{"compound": "Br5LaPu", "space_group": "P21/m, monoclinic", "method": "r2SCAN+rVV10", "5d-projected electron count per La site in the occupied bands": 1.7, "4f-projected electron count per La site in the occupied bands": 0.2, "occupied La 4f band center relative to the valence band maximum [eV]": -3.52, "6d-projected electron count per Pu site in the occupied bands": 1.6, "5f-projected electron count per Pu site in the occupied bands": 5.6, "occupied Pu 5f band center relative to the valence band maximum [eV]": -0.66}
{"compound": "Br3GeNa", "space_group": "R3c, rhombohedral", "method": "r2SCAN+rVV10", "main component V_zz of the EFG tensor at Na [×10²¹ V/m²]": -0.05, "asymmetry parameter of the electric field gradient at Na": 0.00, "Na NQCC (absolute value) [MHz]": 0.127, "highest Na NQR frequency [MHz]": 0.063, "main component V_zz of the EFG tensor at Ge [×10²¹ V/m²]": -2.23, "asymmetry parameter of the electric field gradient at Ge": 0.00}